Calculated properties

formula, case, method, remark, ²⁹Si a_iso [MHz], ²⁹Si anisotropic hyperfine parameter b (with A∥ = a + 2b) [MHz]
c-Si, "Mn interstitial defect, charge +2, spin 5/2, about Td symmetry, nucleus: Si with 4 Si at 2.35 to 2.43 Å and 1 Mn at 2.48 Å, 2.48 Å from the atom with the most spin, mean of 4 alike", PBEsol on HSE06 geometries, the isotropic part lacks core polarization, 2.99, 1.20